the gas-phase reaction Ni(CO)3(thf) → Ni(CO)2(thf) + CO, thf: tetrahydrofuran by ωB97M-V//PBE0-D3(BJ) (remark: this method missed its lab check) -> bond dissociation enthalpy at 298 K 91.0 kJ/mol, Gibbs energy of reaction at 298 K and 1 bar 48 kJ/mol, Gibbs energy of reaction at 500 K and 1 bar 17 kJ/mol, Gibbs energy of reaction at 700 K and 1 bar -14 kJ/mol
gas-phase reaction SbMe2(SMe) → SbMe2 + SMe by r²SCAN-D4//PBE0-D3(BJ) (remark: not checked against measurements) -> bond dissociation enthalpy at 298 K 239.5 kJ/mol
gas-phase reaction Sb(OiPr)3 → Sb(OiPr)2 + OiPr by CCSD(T)//PBE0-D3(BJ) (remark: not checked against measurements) -> bond dissociation enthalpy at 298 K 334.0 kJ/mol
gas-phase reaction Hf(NMe2)3(NEt2) → Hf(NMe2)3 + NEt2 by ωB97M(2)//PBE0-D3(BJ) (remark: not checked against measurements) -> bond dissociation enthalpy at 298 K 399.5 kJ/mol
gas-phase reaction SnMe3(NEtMe) → SnMe2(NEtMe) + Me by ωB97M(2)//PBE0-D3(BJ) -> bond dissociation enthalpy at 298 K 283.2 kJ/mol
gas-phase reaction Cu(guan)2 → Cu(guan) + guan, guan: N,N'-diisopropyl-2-dimethylamidoguanidinato by ωB97M-V//PBE0-D3(BJ) (remark: not checked against measurements) -> bond dissociation enthalpy at 298 K 282.6 kJ/mol, Gibbs energy of reaction at 298 K and 1 bar 217 kJ/mol, Gibbs energy of reaction at 500 K and 1 bar 171 kJ/mol, Gibbs energy of reaction at 700 K and 1 bar 126 kJ/mol
the gas-phase reaction AlH → Al + H by r²SCAN-D4//PBE0-D3(BJ) (remark: not checked against measurements) -> bond dissociation enthalpy at 298 K 286.2 kJ/mol
the gas-phase reaction ZnFCl → ZnF + Cl by ωB97M-V//PBE0-D3(BJ) -> bond dissociation enthalpy at 298 K 429.2 kJ/mol, Gibbs energy of reaction at 298 K and 1 bar 391 kJ/mol, Gibbs energy of reaction at 500 K and 1 bar 364 kJ/mol, Gibbs energy of reaction at 700 K and 1 bar 338 kJ/mol
the gas-phase reaction InF3(CO) → InF3 + CO by ωB97M(2)//PBE0-D3(BJ) (remark: this method missed its lab check) -> bond dissociation enthalpy at 298 K 47.2 kJ/mol
gas-phase reaction ZrCl(OH)3 → Zr(OH)3 + Cl by ωB97M-V//PBE0-D3(BJ) (remark: not checked against measurements) -> bond dissociation enthalpy at 298 K 499.0 kJ/mol, Gibbs energy of reaction at 298 K and 1 bar 462 kJ/mol, Gibbs energy of reaction at 500 K and 1 bar 438 kJ/mol, Gibbs energy of reaction at 700 K and 1 bar 414 kJ/mol
gas-phase reaction Ti(SiMe3)4 → Ti(SiMe3)3 + SiMe3 by PBE0-D3(BJ) (remark: not checked against measurements) -> bond dissociation enthalpy at 298 K 193.1 kJ/mol, reaction entropy at 298 K and 1 bar 211 J/(mol K)
the gas-phase reaction Mo(OMe)6 → Mo(OMe)5 + OMe by ωB97M(2)//PBE0-D3(BJ) (remark: not checked against measurements) -> bond dissociation enthalpy at 298 K 239.1 kJ/mol